Simulation summary

With r2SCAN+rVV10, we obtain for (benzene)(1,3-cyclohexadiene)ruthenium adsorbed on amorphous SiO2 with 2.1 OSiMe3 and 2.1 OH per nm² (coverage 0.69 per nm², intact) (remark: one small patch, and a learned potential made the glass; the surface is metastable, as it has a lower form) a deformation energy of the surface of 0.10 eV, a deformation energy of the adsorbate of 0.01 eV, an interaction energy of the deformed adsorbate and surface of -0.88 eV and a nonlocal dispersion term of the adsorption energy of -0.59 eV. With r2SCAN+rVV10, we obtain for NiCp2 adsorbed on Si(100)-(2×1), with one OH and one H on each dimer, and every OH on the same side of the row (coverage 0.85 per nm², intact) (remark: at best metastable, as a reacted form is lower in r2SCAN+rVV10) a deformation energy of the surface of 0.05 eV, a deformation energy of the adsorbate of 0.01 eV, an interaction energy of the deformed adsorbate and surface of -0.66 eV and a nonlocal dispersion term of the adsorption energy of -0.40 eV.